Calculated properties

DFT (r2SCAN) run on tetragonal V2FeGe (111) surface (P42/mmc) finished: work function φ = 4.0 eV
DFT (r2SCAN) run on tetragonal Ti2Ge (312) surface (I4/mcm) finished: work function φ = 4.0 eV